First-principles data

| compound | case | theory | remark | ¹⁷O QCC (C_Q) [MHz] |
|---|---|---|---|---|
| low-density a-InGaZnO<sub>4</sub> (ρ = 5.53 g/cm³) | O atom (bonded to 2 In, 1 Ga and 1 Zn; 3.93 Å from the defect) at an O vacancy holding one H (charge -1; as H on metal; the missing O was bonded to 2 In and 1 Zn; nearest metals Zn at 1.7 Å, In at 1.7 Å, In at 2.3 Å, Zn at 3.2 Å and In at 3.3 Å) | HSE06 on r2SCAN geometries | such values missed their lab check; a learned potential made the glass; metals trap two of the electrons, and in HSE06 such forms are almost never as stable as charge +1 | 1.48 |